{"formula": "O dangling bond (backed by one Si) with added OH near the interface of SiO2 on Si0.75Ge0.25(001) strained to Si", "case": "d_int = 5.4 Å (in a-SiO2, from interface #1)", "xc": "HISS", "remark": "one site in one model; the site was built around H, so may be tight; a lower structure may be missing; not checked against measurements", "passivation reaction energy (exothermic negative), exchanging atoms with O2 and H2 gas molecules, Fermi level at mid-gap of Si0.75Ge0.25 [eV]": -1.06, "passivation reaction energy (negative if exothermic) from H2O, releasing 1/2 H2, Fermi level at mid-gap of Si0.75Ge0.25 [eV]": 1.70}
{"formula": "an As dangling bond (backed by three Ga) with added OH near the interface of HfO2 on GaAs(110)", "case": "1.1 Å into the GaAs from interface 2, the lower (110) face of GaAs against HfO2", "xc": "HISS", "remark": "one site in one model; the site was built around H, so may be tight; a lower structure may be missing; the passivant doesn't stay bonded at the defect; the defect moves or rebonds away from this site; its depth differs with its charge; not checked against measurements", "passivation reaction energy (exothermic negative), exchanging atoms with O2 and H2 gas molecules, Fermi level at mid-gap of GaAs [eV]": -3.77, "passivation reaction energy (negative if exothermic) from H2O, releasing 1/2 H2, Fermi level at mid-gap of GaAs [eV]": -1.01}